Computed values

orthorhombic Sm2Co3Zn9 (Cmcm) / PBE / lattice parameter a: 12.58 Å / unit cell dimension b: 7.751 Å / unit-cell edge length c: 9.252 Å
ZrTa3C4 (Pmmm) / LDA / theoretical energy band gap: 0.0 eV
orthorhombic Sr2ZrSnO6 (Pmm2) / PBE / effective mass of electrons: 0.31 m₀
Ga6NP5 (C222), -1.2% biaxial strain in the (001) plane / GFN1-xTB (tight binding) / strain-induced change in total energy: 2.113 meV atom⁻¹ / avg. in-plane stress (+ = tension): -1.379 GPa